Calculated properties

Task: estimate the PBEsol ΔSCF on r2SCAN geometries result for a Ru atom (bonded to 9 Ru at 2.54 to 2.78 Å and 2 Al at 2.61 to 3.08 Å; in the electrode's outer plane) in a stack of a-Al$_2$O$_3$ with Ru(0001) top and bottom electrodes (remark: atoms' shifts narrowly missed their lab check; one small model of the interface; the stack has a lower, rebuilt form).
Answer: difference of the Ru 3d binding energy from that of gaseous RuO4 (the solid's counted from the Fermi level, and the gas's from the vacuum level) -14.98 eV, core-level Ru 3d binding-energy shift (relative to the mean line inside the electrode) -0.41 eV, initial-state part of the Ru 3d shift (relative to the mean line inside the electrode) -0.33 eV and final-state (screening) part of the Ru 3d shift (relative to the mean line inside the electrode) -0.08 eV